DFT results

Crystal; Space group; System; Theory; Remark; Defect formation enthalpy ΔHf [eV]
Ta3Al5; P4/mmm; neutral Ta vacancy (site 1 of 3), Ta-rich limit, 32-atom supercell; optB88-vdW; doubtful: it includes the strain energy of another functional's geometry; 1.75
ordered Mg0.25Zn0.75O; Pm-3m; neutral Zn vacancy, 32 atoms per supercell, pure elements as reference; DFT (PBEsol); -; 3.78
demicheleite-(Cl) (BiSCl); -; neutral H interstitial, 24 atoms per supercell, pure elements as reference; PBE+D3; doubtful: it includes the strain energy of another functional's geometry; 1.11
Ba2PbTiO6; Fm-3m; neutral Pb on the Ba site, 30 atoms per supercell, pure elements as reference; DFT (r2SCAN); doubtful: it includes the strain energy of another functional's geometry; 4.44